Calculated properties

formula, space group, case, method, result
Ni3Cu2Al, P-3, "neutral Ni-on-Al antisite, 36-atom cell", PBEsol, electronic density of states near the Fermi level (within about 0.4 eV) 0.982 states/eV per atom; spin polarisation of the electronic states near the Fermi level -12.62 %; total spin moment per cell 2.654 μB; maximum local spin moment 0.427 μB
Sc3RhPt3, R-3, "Au substituting for Rh (14-fold site), 1 in 4", r2SCAN+rVV10, electronic density of states near the Fermi level (within about 0.4 eV) 0.476 states/eV per atom